DFT results

Q: What does PET-OMAD-S (machine-learned potential) give for ordered Cd₀.₂Hg₀.₄Zn₀.₄Te (I4̄m2, tetragonal) (remark: without LO-TO splitting)?
A: The top optical phonon is 184 cm-1.

Task: estimate the PET-OMat-S (machine-learned potential) result for Co₄Ga₃Ge (P4/mmm, tetragonal) (remark: without LO-TO splitting).
Answer: top optical phonon 233 cm-1

Q: What does EAM (force field) give for Ag3Cu (P-6m2) (remark: without LO-TO splitting)?
A: The top optical phonon is 203 cm-1.

Q: What does PBEsol give for SrPt₄Ga₂ (P4₂/mnm, tetragonal) (remark: without LO-TO splitting)?
A: The top optical phonon is 230 cm-1.

Q: What does PBEsol give for Nb₃W₃Mo₂ (Immm, orthorhombic) (remark: without LO-TO splitting)?
A: The top optical phonon is 273 cm-1.

Task: estimate the PBEsol result for Nb5Mn4Ru (P4/mmm) (remark: without LO-TO splitting).
Answer: top optical phonon 279 cm-1

Q: What does PBEsol give for Zn₃S₂Te (P6₃mc, hexagonal) (remark: without LO-TO splitting)?
A: The top optical phonon is 333 cm-1.

Q: What does EAM (force field) give for FePtCu (Imm2) (remark: without LO-TO splitting)?
A: The top optical phonon is 249 cm-1.

Q: What does PBEsol give for KSrRhH₆ (F4̄3m, cubic) (remark: without LO-TO splitting)?
A: The top optical phonon is 1882 cm-1.

Q: What does PBEsol give for RbO2F2 (C2/m) (remark: without LO-TO splitting)?
A: The top optical phonon is 1602 cm-1.

Q: What does PET-OMAD-S (machine-learned potential) give for Cd5S2Se2Te (Cm) (remark: without LO-TO splitting)?
A: The top optical phonon is 272 cm-1.

Q: What does PBEsol give for SrPt₃Si₂ (P6₃/mmc, hexagonal) (remark: without LO-TO splitting)?
A: The top optical phonon is 337 cm-1.

Q: What does PET-OMat-S (machine-learned potential) give for TaNi₂P₂ (P3̄m1, trigonal) (remark: without LO-TO splitting)?
A: The top optical phonon is 396 cm-1.

Q: What does WC give for Cs₂NaScH₆ (Fm3̄m, cubic) (remark: without LO-TO splitting)?
A: The top optical phonon is 1322 cm-1.

Q: What does PBEsol give for NaLiTe (P4/nmm) (remark: without LO-TO splitting)?
A: The top optical phonon is 362 cm-1.

Task: estimate the PBEsol result for Zr2Ta3Ge4 (P21/c) (remark: without LO-TO splitting).
Answer: top optical phonon 288 cm-1

Task: estimate the PBEsol result for AgCu₂Al₄ (I4mm, tetragonal) (remark: without LO-TO splitting).
Answer: top optical phonon 272 cm-1

Q: What does PET-MAD-S 1.6 (machine-learned potential) give for Pd₈CuSi₂ (Immm, orthorhombic) (remark: without LO-TO splitting)?
A: The top optical phonon is 291 cm-1.

Q: What does PBEsol give for CuMnBiSe3 (P21/m) (remark: not the ground state; without LO-TO splitting)?
A: The top optical phonon is 211 cm-1.

Task: estimate the PET-OMat-S (machine-learned potential) result for Na₃Sr₃Sb₂Bi (P6̄2m, hexagonal) (remark: without LO-TO splitting).
Answer: top optical phonon 186 cm-1

Task: estimate the PBEsol result for La₄PdAg₃ (P4/mmm, tetragonal) (remark: without LO-TO splitting).
Answer: top optical phonon 106 cm-1

Task: estimate the PET-MAD-S 1.6 (machine-learned potential) result for CaY₈ (I4/mmm, tetragonal) (remark: without LO-TO splitting).
Answer: top optical phonon 164 cm-1

Task: estimate the PET-OMAD-S (machine-learned potential) result for Cs₂CaSe₂ (Ibam, orthorhombic) (remark: without LO-TO splitting).
Answer: top optical phonon 271 cm-1

Task: estimate the PBEsol result for Ru4Ni (Immm) (remark: without LO-TO splitting).
Answer: top optical phonon 253 cm-1